r2SCAN + SOC run on Rb3CuSi4 (Pmmn) finished: valence spin splitting = 0.00 meV, valence spin splitting coefficient α = 0.00 eV Å, conduction spin splitting = 0.00 meV, conduction spin splitting coefficient α = 0.00 eV Å
r2SCAN + SOC run on HgIF (P21/m) finished: valence spin splitting = 0.00 meV, valence spin splitting coefficient α = 0.00 eV Å, conduction spin splitting = 0.00 meV, conduction spin splitting coefficient α = 0.00 eV Å
r2SCAN + SOC run on triclinic C10H6AgNO2 (No. 2) finished: valence spin splitting = 0.00 meV, valence spin splitting coefficient α = 0.00 eV Å, conduction spin splitting = 0.00 meV, conduction spin splitting coefficient α = 0.00 eV Å
r2SCAN + SOC run on triclinic HgPS2Se (No. 2) finished: valence spin splitting = 0.00 meV, valence spin splitting coefficient α = 0.00 eV Å, conduction spin splitting = 0.00 meV, conduction spin splitting coefficient α = 0.00 eV Å
r2SCAN + SOC run on tetragonal S4SnSr3 (No. 139) finished: valence spin splitting = 0.00 meV, valence spin splitting coefficient α = 0.00 eV Å, conduction spin splitting = 0.00 meV, conduction spin splitting coefficient α = 0.00 eV Å
r2SCAN + SOC run on monoclinic Fr3H5K2 (No. 12) finished: valence spin splitting = 0.00 meV, valence spin splitting coefficient α = 0.00 eV Å, conduction spin splitting = 0.00 meV, conduction spin splitting coefficient α = 0.00 eV Å
r2SCAN + SOC run on monoclinic As4Ca3Si2 (No. 14) finished: valence spin splitting = 0.00 meV, valence spin splitting coefficient α = 0.00 eV Å, conduction spin splitting = 0.00 meV, conduction spin splitting coefficient α = 0.00 eV Å
r2SCAN + SOC run on orthorhombic CsNa2NpO5 (No. 71) finished: valence spin splitting = 0.00 meV, valence spin splitting coefficient α = 0.00 eV Å, conduction spin splitting = 0.00 meV, conduction spin splitting coefficient α = 0.00 eV Å